| Compound | Symmetry | Case | Method | Remark | Substitution energy E_sub [eV] |
|---|---|---|---|---|---|
| MgV2O4 | I41/amd | Li_V defect, 1 out of 8 | DFT (PBEsol) | doubtful | -0.9 |
| Si | Ia-3 | V substituting for Si, 1 in 64 | DFT (r2SCAN) | - | 1.3 |
| In3Te4 | P-43m | Bi_In defect, 1 out of 12 | hybrid DFT (HSE06) | - | 0.8 |
| VMoN2 | P-6m2 | Ta_V defect, 1 out of 9 | DFT (r2SCAN) | - | 0.4 |
| LaAuZn2Si | C2 | Ge_Si defect, 1 out of 5 | SevenNet-0 (machine-learned potential) | - | 0.0 |
| HfZrTa2Se8 | Cm | Sb_Se defect (site 6 of 8), 1 out of 16 | rVV10 | - | 1.6 |
| CrCuAl | P4/nmm | Cd_Al defect, 1 out of 8 | hybrid DFT (HSE06) | - | 1.6 |
| CuBC4N4 | P-43m | Bi_C defect, 1 out of 16 | hybrid DFT (HSE06) | doubtful: it includes the strain energy of another functional's geometry | 4.8 |